Simulation summary

Ag4SbAs3Se4 (Pm, monoclinic) by DFT (LDA) (remark: doubtful: it includes the strain energy of another functional's geometry) → energy of mixing ΔE_mix (reference states: AgSbSe and AgAsSe, both in space group Pnma) -0.935 meV/atom
Ag2SbAsSe2 (Pmn21) by DFT (LDA) (remark: doubtful: it includes the strain energy of another functional's geometry) → energy of mixing ΔE_mix (reference states: AgSbSe and AgAsSe, both in space group Pnma) -3.458 meV/atom